Calculated properties

Task: estimate the r²SCAN result for orthorhombic ZnSbP (I2₁2₁2₁, orthorhombic) (using the ZnAsP cell parameters) (remark: without LO-TO splitting).
Answer: highest phonon wavenumber at q = 0 (without LO–TO splitting) 382 cm-1

Task: estimate the PBEsol+DMFT result for tetragonal Mg₄Mn₄Sn₃Ge (I4mm, tetragonal).
Answer: largest long-lived d-shell local moment in the paramagnetic state 3.398 Bohr magnetons and max. instantaneous d moment 3.564 Bohr magnetons

Task: estimate the rVV10 result for SnCdTe2 (P3m1) (+3% biaxial strain in the (0001) plane, other dimensions held) (remark: without LO-TO splitting).
Answer: highest phonon wavenumber at q = 0 (without LO–TO splitting) 153 cm-1

Task: estimate the r2SCAN+D3(BJ) result for InGa5Te3Se3 (Cm) (+1% uniaxial strain along [010]).
Answer: a 17.08 Å, lattice constant b 4.006 Å, lattice parameter c 10.36 Å, density ρ 5.232 g/cm³, mean nearest-neighbor separation 2.512 Å and minimum first-shell coordination distance d_min of In 2.606 Å

Q: What does HSE06 give for Fe4AlGa3Ge4 (I4mm)?
A: The density of states N(E) averaged over approximately EF ± 0.4 eV is 0.305 states/eV per atom, the polycrystalline shear modulus in the Voigt-Reuss-Hill approximation is 97.75 GPa, the VRH Young's modulus is 240.8 GPa, the highest Gamma-point phonon wavenumber of the calculated cell is 366.2 cm-1, the ΔE_mix vs. P4/nmm FeAlGe and P4/nmm FeGaGe is -0.786 meV/atom and the ν (Hill average) is 0.232.

Task: estimate the PET-MAD-S 1.6 (machine-learned potential) result for rhombohedral BaPbSe₂ (R3̄m, rhombohedral).
Answer: lowest optical phonon frequency at Γ (imaginary shown as negative) 39.53 cm-1

Task: estimate the rev-vdW-DF2 result for tetragonal FeAu₂Rh (I4̄m2, tetragonal) (under an applied pressure of 4 GPa).
Answer: mean atomic volume 15 Å³ per atom

Task: estimate the r²SCAN result for Rh2O3(II)-type In₂O₃ (+4.5% biaxial strain parallel to (001)) (remark: doubtful).
Answer: average high-frequency dielectric constant 5.038 and long-wavelength refractive index n∞ averaged over polarisation directions 2.245
Experiment gives unstrained In2O3 (Ia-3) an electronic permittivity of 4.5 and a refractive index of 1.95 (at 1250 nm).

Q: What does PBEsol give for monoclinic Ca₆Se₃S₂ (C2/m, monoclinic)?
A: The polycrystalline shear modulus in the Voigt-Reuss-Hill approximation is 31.82 GPa, the VRH Young's modulus is 77.95 GPa, the highest Gamma-point phonon wavenumber of the calculated cell is 250.8 cm-1, the ΔE_mix vs. C2/m Ca₆S₅ and C2/m Ca₆Se₅ is 6.183 meV/atom, the ν (Hill average) is 0.225 and the longitudinal sound velocity vl (polycrystalline) is 5.334 km/s.

Q: What does PBEsol give for CuHg2BSe2S2 (Pmn21)?
A: The mean atomic volume is 20 Å³ per atom.

Q: What does HISS+SOC give for monoclinic KInS (P2₁/m, monoclinic) (+3% biaxial (001) strain at constant perpendicular cell length)?
A: The theoretical minimum direct energy gap is 2.077 eV.

Q: What does N12 give for tetragonal Lu₂TaNbO₈ (I4̄, tetragonal)?
A: The theoretical Eg is 3.8 eV.

Q: What does HISS give for orthorhombic Nb₄MoSi (Cmmm, orthorhombic)?
A: The theoretical Eg is 0.0 eV.

Q: What does HSE06 give for tetragonal La₂Zr₂O₅Te₂ (I4/mmm, tetragonal) (under an applied pressure of 9 GPa)?
A: The theoretical Eg is 1.4 eV.

Q: What does r2SCAN+rVV10 give for YSc2GaN (P4/mmm)?
A: The E_form is -1.3 eV/atom.

Q: What does HISS give for FeAsTe (P21/c) (-2% uniaxial strain along [010])?
A: The theoretical Eg is 1.8 eV.